{"compound": "zinc silicate (Zn2SiO4)", "space_group": "I-42m", "system": "(101)-oriented surface, 8.1 Å slab", "method": "DFT-LDA", "electron affinity [eV]": 4.57}